Calculated properties

Task: estimate the LDA on r2SCAN+rVV10 geometries result for a free-standing (100) slab of polar orthorhombic (Pca21) HfO$_2$ with 6 cation layers (polar axis c, 1×2 cell, bare, doped with 1 N for O and 1 F for O per 51 Å² cell, dopants in the outermost cation layer) (remark: the same calculation in r2SCAN+rVV10 missed its lab check; the doped film is only metastable with the dopants in the middle).
Answer: dopant segregation energy with respect to the film centre (negative if favourable) -0.954 eV per N